First-principles data

ordered Cd0.5Zn0.5O in R3m by r2SCAN -> lattice constant a 3.362 Å, lattice constant c 34.04 Å
Y3TaO7 in P-1, S_O defect (site 4 of 7), 1 in 28 by HSE06 -> lattice constant a 6.486 Å, lattice constant b 6.389 Å, lattice constant c 7.573 Å, mean distance from the doped site to its nearest neighbour 2.319 Å, change in volume per atom 2.290 %
Ti2Rh in I4/mmm by r2SCAN -> lattice constant a 3.052 Å, lattice constant c 9.819 Å; vs lab value: a = 3.06, c = 9.81 Å (MoSi2 type, alloy with 30 at.% Rh)
BaCu3O4 in Cmmm, Al_Cu defect (site 2 of 2), 1 in 12 by PBEsol -> lattice constant a 5.471 Å, lattice constant b 10.99 Å, lattice constant c 3.903 Å, mean distance from the doped site to its 4 nearest neighbours 1.810 Å, change in volume per atom -0.327 %
Mg2Cd4Se5Te in P1, P_Se defect (site 5 of 5), 1 in 20 by r2SCAN -> lattice constant a 4.349 Å, lattice constant b 7.544 Å, lattice constant c 11.46 Å, mean distance from the doped site to its 4 nearest neighbours 2.508 Å, change in volume per atom -0.431 %
ordered Zr0.2Ti0.8S2 in P-3m1 by r²SCAN+D3(BJ) -> lattice constant a 3.463 Å, lattice constant c 28.59 Å
low-cristobalite aluminium phosphate, Si_Al defect, 1 in 4 by r2SCAN -> lattice constant a 7.149 Å, lattice constant b 7.150 Å, lattice constant c 7.091 Å, mean distance from the doped site to its 4 nearest neighbours 1.624 Å, change in volume per atom 2.760 %
VB2F8 in C2/m by r²SCAN+D3(BJ) -> lattice constant a 9.464 Å, lattice constant b 5.868 Å, lattice constant c 4.796 Å